| Crystal | Symmetry | Case | Functional | Remark | Result |
|---|---|---|---|---|---|
| CoSi | #198 | B20 structure, (001)[110] shear, other stresses relaxed | r²SCAN | - | distance between the Co-Co neighbours that the load stretches most (at 0% shear strain) 2.695 Å; distance between the Co-Co neighbours that the load stretches most (at 1.4% shear strain) 2.718 Å; distance between the Co-Co neighbours that the load stretches most (at 3.5% shear strain) 2.755 Å; distance between the Co-Co neighbours that the load stretches most (at 7% shear strain) 2.819 Å; distance between the Co-Co neighbours that the load stretches most (at 10.5% shear strain) 2.891 Å; distance between the Co-Co neighbours that the load stretches most (at 14% shear strain) 2.966 Å |
| H interstitial near the interface of SiO2 on both c-plane faces of 4H-SiC (model no. 3) | - | a-SiO2 on 4H-SiC(000-1), C face, interface 2, 2.4 Å into the SiO2, neighbours 1 O at q = +1, 1 O at q = -1 | HSE06 | one site in one model; its depth differs with its charge | net spin moment (charge state +1) 0.00 μB; length of the H atom's shortest bond, to O (charge state +1) 0.986 Å; intrinsic atomic orbital (IAO) charge of the H atom (charge state +1) 0.42 e |